Relaxed structures from a DFT study of the reaction PHC(CH3)3* → PH* + H* + CH2C(CH3)2(g) (β-hydride elimination; the group's β H atom goes to a surface As atom that is bonded to its site) at two bonded surface atoms (Al-PHC(CH3)3 and As-H) on otherwise clean AlAs(110)

They can include metastable forms and reference structures, such as a clean host or a free molecule. Learned potentials proposed many of the starting structures, and made any amorphous part.

A slab (Al30As30C4H23P), relaxed in r2SCAN+rVV10 with the first 24 atoms held:
88
Lattice="12.0183 0 0 0 11.331 0 0 0 27.5" pbc="T T F"
H 0 0.912 6
H 4.006 0.912 6
H 8.012 0.912 6
H 2.003 3.366 6.041
H 6.009 3.366 6.041
H 10.015 3.366 6.041
H 0 6.578 6
H 4.006 6.578 6
H 8.012 6.578 6
H 2.003 9.031 6.041
H 6.009 9.031 6.041
H 10.015 9.031 6.041
Al 0 0 7.29
Al 4.006 0 7.29
Al 8.012 0 7.29
As 2.003 4.249 7.29
As 6.009 4.249 7.29
As 10.015 4.249 7.29
Al 0 5.665 7.29
Al 4.006 5.665 7.29
Al 8.012 5.665 7.29
As 2.003 9.915 7.29
As 6.009 9.915 7.29
As 10.015 9.915 7.29
As -0.001 1.345 9.319
As 4.008 1.344 9.319
As 8.009 1.35 9.314
Al 2.005 2.756 9.252
Al 6.007 2.766 9.268
Al 10.013 2.762 9.269
As 0.001 7.02 9.312
As 4.007 7.002 9.333
As 8.01 7.01 9.319
Al 2.013 8.425 9.268
Al 6.005 8.422 9.266
Al 10.009 8.424 9.262
As 2.006 4.181 11.258
As 6.008 4.166 11.292
As 10.011 4.167 11.298
Al 4.02 5.603 11.342
Al 8.005 5.597 11.303
Al 12.01 5.593 11.282
As 2.006 9.81 11.307
As 6.016 9.808 11.301
As 10.002 9.818 11.291
Al 4.015 11.233 11.283
Al 12.013 11.23 11.279
Al 8.007 11.257 11.287
Al 2.01 2.701 13.217
As 4.034 1.35 13.28
As 11.999 1.349 13.276
As 8.001 1.383 13.278
As 8.002 7.012 13.325
As -0.001 7.056 13.275
Al 6.002 2.83 13.378
Al 10.01 2.79 13.365
As 4.009 6.974 13.372
Al 2.048 8.445 13.398
Al 5.981 8.436 13.385
Al 9.993 8.455 13.37
Al 11.871 5.255 14.849
Al 0 10.831 14.823
Al 4.01 10.838 14.838
Al 8.018 10.868 14.825
Al 7.982 5.155 14.887
As 2.044 4.235 15.142
Al 4.174 5.608 15.447
As 6.016 3.974 15.523
As 9.992 3.975 15.543
As 2 9.694 15.52
As 6.027 9.699 15.504
As 10.01 9.684 15.502
H 1.836 3.29 16.301
H 4.319 7.968 17.134
P 3.537 6.806 17.373
H 6.403 5.681 17.834
H 4.496 4.044 18.194
H 6.309 7.323 18.49
C 6.035 6.281 18.669
C 4.526 6.127 18.842
C 4.155 4.656 19.034
H 3.075 4.529 19.141
H 6.553 5.943 19.574
H 4.63 4.268 19.94
H 4.304 7.991 19.952
C 4.076 6.93 20.068
H 3.003 6.83 20.237
H 4.601 6.567 20.958

A slab (Al30As30H15P), relaxed in r2SCAN+rVV10 with the first 24 atoms held:
76
Lattice="12.0183 0 0 0 11.331 0 0 0 27.5" pbc="T T F"
H 0 0.912 6
H 4.006 0.912 6
H 8.012 0.912 6
H 2.003 3.366 6.041
H 6.009 3.366 6.041
H 10.015 3.366 6.041
H 0 6.578 6
H 4.006 6.578 6
H 8.012 6.578 6
H 2.003 9.031 6.041
H 6.009 9.031 6.041
H 10.015 9.031 6.041
Al 0 0 7.29
Al 4.006 0 7.29
Al 8.012 0 7.29
As 2.003 4.249 7.29
As 6.009 4.249 7.29
As 10.015 4.249 7.29
Al 0 5.665 7.29
Al 4.006 5.665 7.29
Al 8.012 5.665 7.29
As 2.003 9.915 7.29
As 6.009 9.915 7.29
As 10.015 9.915 7.29
As 0.003 1.346 9.32
As 4.006 1.338 9.325
As 8.01 1.348 9.317
Al 2.007 2.755 9.253
Al 6.005 2.756 9.252
Al 10.016 2.759 9.269
As 0.002 7.014 9.311
As 4.007 7.003 9.333
As 8.011 7.013 9.313
Al 2.009 8.424 9.269
Al 6.004 8.425 9.27
Al 10.016 8.424 9.259
As 2.007 4.172 11.265
As 6.007 4.171 11.264
As 10.017 4.162 11.303
Al 4.006 5.597 11.336
Al 8.018 5.588 11.288
Al 12.015 5.59 11.287
As 1.998 9.809 11.308
As 6.016 9.811 11.31
As 10.016 9.834 11.274
Al 0.003 11.247 11.294
Al 4.005 11.222 11.29
Al 8.013 11.248 11.288
Al 6.006 2.714 13.239
As 4.001 1.318 13.31
As 8.035 1.357 13.297
As 12.005 1.355 13.306
Al 2.003 2.734 13.254
As 8.015 7.057 13.263
As 12.015 7.059 13.26
Al 10.02 2.814 13.388
As 4.008 6.974 13.36
Al 2.046 8.451 13.402
Al 5.967 8.455 13.406
Al 10.015 8.492 13.354
Al 11.871 5.228 14.793
Al 8.164 5.254 14.828
Al 0.006 10.802 14.82
Al 8.005 10.813 14.825
Al 4.01 10.776 14.854
As 5.986 4.248 15.168
As 2.045 4.279 15.184
As 1.996 9.66 15.547
As 10.013 9.667 15.507
As 10.016 3.977 15.601
Al 4.039 5.796 15.558
As 6.02 9.659 15.553
H 6.194 3.34 16.352
H 1.828 3.362 16.361
H 2.825 7.106 17.523
P 4.197 6.709 17.603
